Simulation summary

Task: estimate the r²SCAN result for a (103)-oriented surface of BaMg2S3 [Immm].
Answer: γ_surf 0.6 J/m2

Q: What does r²SCAN give for a (40-3)-oriented surface of Tb3CoNi [C2/m]?
A: The γ_surf is 0.9 J/m2.

Task: estimate the r²SCAN+rVV10 result for the (211) surface of In2GeSe [I-42d].
Answer: γ_surf 0.7 J/m2

Task: estimate the r²SCAN result for the (112) surface of Nd2ThSi4 [Immm].
Answer: γ_surf 1.0 J/m2

Task: estimate the r²SCAN result for a (01-15)-oriented surface of Mn12Ge5 [R32].
Answer: γ_surf 1.4 J/m2

Q: What does r²SCAN give for a (100)-oriented surface of Mg6Ni16As7 [Fm-3m] (spin-unpolarized)?
A: The γ_surf is 1.4 J/m2.

Task: estimate the r²SCAN result for a (103)-oriented surface of Sr3Cu2Sc2O5S2 [I4/mmm].
Answer: γ_surf 0.9 J/m2

Task: estimate the r²SCAN result for the (001) surface of Y2O2Te [I4/mmm].
Answer: γ_surf 0.7 J/m2